Calculated properties

Within r2SCAN+rVV10, a shorted capacitor of polar (Pca21) HfO2 (111) between Ru(0001) electrodes (6 cation planes thick, hcp Ru strained to fit the film, abrupt single-domain model, polarization counted from cubic fluorite, polarized from bottom to top, with one O vacancy just above cation plane 5 from the bottom (by its place in the cubic fluorite), on a site that is fourfold in the bulk, one per 45 Å², neutral cell) (remark: not checked against measurements) is found to have an electrons transferred from defect to bottom-electrode atoms (Bader) of 0.11 and a Bader electron transfer ΔN (defect → top-electrode atoms) of 0.46.